We ran PET-OMat-S (machine-learned potential) on the (101) surface of Al3NiRu2 (No. 123) (slab thickness = 8.4 Å) and found that its surface energy γ is 2.4 J m-2.